When the initial uptake of RuO4 with no inhibitor on bare Ru(0001) versus amorphous Al2O3 with 7.2 F per nm² (precursor partial pressure 10 Pa) is calculated with transition-state theory on rev-vdW-DF2//r2SCAN+rVV10 (no better than guessing on published processes) (remark: this method missed its lab check on sticking probabilities; first steps on ideal surfaces, not a film's selectivity; one patch of a glass that a learned potential made; the limits are for a further step that takes 1 s or no time; the slab has a lower form; this approach missed its lab check on selectivity; uptake on Ru(0001) may be too high), the lower limit of log10 of the uptake rate on Ru(0001) over that on fluorinated Al2O3 (150 °C) is 8.7, the lower limit of log10 of the uptake rate on Ru(0001) over that on fluorinated Al2O3 (250 °C) is 7.8, the lower limit of log10 of the uptake rate on Ru(0001) over that on fluorinated Al2O3 (350 °C) is 7.2, the upper limit of log10 of the uptake rate on Ru(0001) over that on fluorinated Al2O3 (150 °C) is 18.3, the upper limit of log10 of the uptake rate on Ru(0001) over that on fluorinated Al2O3 (250 °C) is 18.0 and the upper limit of log10 of the uptake rate on Ru(0001) over that on fluorinated Al2O3 (350 °C) is 17.8. When the reaction Mo(NMe2)4 → Mo(NMe2)3* + NMe2* (with one of the surface's OH pulled off it and onto the Mo in the product's settled form, so that the unit has no bond to the surface; Mo(NMe2)4 = tetrakis(dimethylamido)molybdenum) on amorphous Al₂O₃ surface bearing 7.2 OH groups per nm² (1.11 nm² surface unit cell, gas-phase pressure of 10 Pa) is calculated with transition-state theory on rev-vdW-DF2//r2SCAN+rVV10 (remark: this method missed its lab check on sticking probabilities; a higher saddle may lie on the way; a lower, reacted state exists; a structure isn't fully relaxed; crowded by its periodic images; one patch of a glass that a learned potential made; other bonds change too; the slab has a lower form; with estimated vibrations), the log10(k/s⁻¹) from the adsorbed state at 250 °C is 0.0. When a single Ru adatom on Ru(0001) with Ge in a quarter of its top layer is calculated with r2SCAN+rVV10 (remark: not checked against measurements; the slab's magnetism may be an artefact; the added element's arrangement is assumed), the lowest-barrier direction's hop activation energy is 0.456 eV and the E_a for exchange with a surface atom is 0.826 eV. When the gas-phase dissociation HfPhCl3⁻ → HfPhCl2 + Cl⁻ is calculated with ωB97M-V//ωB97X-D3(BJ) (remark: not checked against measurements), the 0 K dissociation energy is 2.79 eV. When one titanium atom on an unsupported GaSe monolayer with one selenium vacancy on the upper side is calculated with RPBE on r2SCAN+rVV10 geometries (remark: not checked against measurements; may not be converged; leaving the opening costs more; a lower state that displaces an atom of the sheet isn't counted), the E_b for penetration through the sheet, from the most stable site is 1.82 eV. When the C_O-Hᵢ associate in ordered Hf₀.₅Zr₀.₅O₂ (Pc) (polar orthorhombic phase, Hf and Zr in alternate (001) planes, charge -3, at a 4-fold site of O, C1 symmetry, atom: the defect's H, with 1 Zr, 2 Hf and 5 O as neighbours) is calculated with DFT-r2SCAN (remark: the structure may be metastable in r2SCAN), the Einstein frequency along the stiffest axis (all other atoms fixed) is 1503 1/cm, the Einstein wavenumber along the intermediate principal axis (all other atoms fixed) is 1256 1/cm and the single-atom vibrational frequency in the softest direction with all other atoms frozen is 1027 1/cm. We ran r2SCAN+rVV10//rev-vdW-DF2 on CHC* → C2* + H* on Ni/Si-terminated NiSi(111) (remark: the same calculation in rev-vdW-DF2 missed its lab check; the surface itself rearranges) and found that its activation energy (E_a) relative to the adsorbed reactant state is 0.91 eV. When the reaction HexSH → C6H13S* + H* (by S-H scission; HexSH = hexanethiol) on clean molybdenum (110) surface (1.12 nm² surface unit cell, gas-phase pressure of 10 Pa) is calculated with transition-state theory on rev-vdW-DF2//r2SCAN+rVV10 (remark: this method missed its lab check on sticking probabilities; an upper limit; no saddle was found), the log10 of the fraction of impinging molecules that react at 250 °C is 0.0. We ran PBE0-D3(BJ)/SMD//B3LYP-D4 on the aqueous oxidation of the Si-H bond of SiH(SiH3)2-H (a cluster model of silicon) by H2O2 with H3O⁺ (concerted oxidation pathway, 3 extra explicit waters, 1 mol L⁻¹ pre-associated etchant) (remark: this method missed its lab check) and found that its ΔG‡ at 25 °C (maximum rise in G from the reactants or any prior minimum) is 118.4 kJ mol⁻¹ and its lg(k/s⁻¹) per bond from Eyring theory at 25 °C and c(preassociated etchant) = 1 mol/L is -7.9. We ran r2SCAN+rVV10 on atomic H adsorbed on hydroxylated anatase TiO2(001), with 4.7 terminal OH per nm² (coverage 0.78 per nm²) (remark: a self-trapped state could be lower; the gap nearly closes, so it's sensitive to the cell and method; the real surface's reconstruction is left out) and found that its shortest interfacial H-O bond, adsorbate H to substrate O is 0.98 angstrom. When B on Si's site next to S on O's site in alpha-quartz SiO2 (P3221) (charge 0, C1 symmetry, local vibrational mode: the highest of 4, mainly a stretch of O-B) is calculated with DFT-r2SCAN, the KE(defect B)/KE(mode) is 0.45, the fraction of the mode's kinetic energy on one O atom 1.37 Å from the defect B atom is 0.34, the fraction of the mode's kinetic energy on one O atom 1.38 Å from the defect B atom is 0.03 and the angle between the c axis and the displacement of the defect B atom is 47 °. We ran LAK on r2SCAN geometries on a Ga atom (bonded to 4 O and 1 H; to 4 O without the defect; 2.12 Å from the defect) at interstitial H (charge -1; as H on metal; nearest metals Ga at 1.6 Å, Ga at 2.1 Å, Ga at 3.1 Å, In at 3.2 Å and In at 3.2 Å) in amorphous In-Ga-Zn-O (In:Ga:Zn = 3:1:1) (remark: such values missed their lab check; a learned potential made the glass; usually not the lowest form at this charge) and found that its nuclear quadrupole coupling constant C_Q of ⁷¹Ga is -16.1 MHz.